{"formula": "bare WC(0001), ending in W", "case": "ordered monolayer of the phosphonic acid C10H6F17O3P (R-PO(OH)2 → RPO3H* + ½ H2, R = 1H,1H,2H,2H-perfluorodecyl), 3.42 × 10¹⁴ molecules/cm², 1 per cell", "xc": "rev-vdW-DF2", "remark": "this kind of calculation missed its lab check; such changes were mostly too negative", "change in work function after coating (Δφ) [eV]": -0.72}
{"formula": "Si(111), with one OH on each top Si atom", "case": "ordered monolayer of the aminosilane C22H49NSi (O-H* + R-SiMe2(NMe2) → O-SiMe2R* + HNMe2, R = octadecyl), 2.23 × 10¹⁴ molecules/cm², 2 per cell", "xc": "BEEF-vdW on rev-vdW-DF2 geometries", "remark": "this kind of calculation missed its lab check; such changes were mostly too negative", "vacuum level shift ΔE_vac on coating, excluding band bending [eV]": -0.33}